Calculations on a TeSe(101̄0) slab (P3₁21) with r2SCAN+rVV10 yield an ionisation energy of 5.14 eV.
Calculations on a Ca₂Mg(BO₃)₂(112̄) slab (C2/m) with r2SCAN meta-GGA yield an ionisation energy of 5.52 eV.
With r2SCAN+rVV10, we obtain for the (100) surface of LiMoS2 (P-1) an ionisation energy of 2.35 eV.
With r2SCAN meta-GGA, we obtain for a tetragonal Mg₂CoH₅(101) slab (without spin polarization) an ionisation energy of 3.16 eV.